Computed values

Calculations on trigonal W2NiCoP4 in P-3m1, No. 164 (P = 1.5 GPa) with DFT (r2SCAN) yield a mean atomic volume of 13.1 Å³ per atom.
With SCAN+rVV10, we obtain for NbNi2Al5 in I4/mmm a mean atomic volume of 13.6 Å³ per atom.
Calculations on orthorhombic Ni4Co in Immm, No. 71 with PET-OMat-S (machine-learned potential) yield a mean atomic volume of 10.8 Å³ per atom.
Calculations on tetragonal TiHf4BN4 in I4/m, No. 87 with DFT (r2SCAN) yield a mean atomic volume of 11.6 Å³ per atom.
Calculations on orthorhombic Sc2MgO4 in Cmce, No. 64 with SevenNet-0+D3(BJ) (machine-learned potential) yield a mean atomic volume of 11.5 Å³ per atom.
Calculations on triclinic Nb2W in P-1, No. 2 with DFT-PBEsol yield a mean atomic volume of 16.7 Å³ per atom.
With r²SCAN+rVV10, we obtain for monoclinic CoPt3Ge4 in Pm, No. 6 a mean atomic volume of 15.3 Å³ per atom.
Calculations on tetragonal NiPd2Ta in I4/mmm, No. 139 with DFT-PBEsol yield a mean atomic volume of 14.0 Å³ per atom.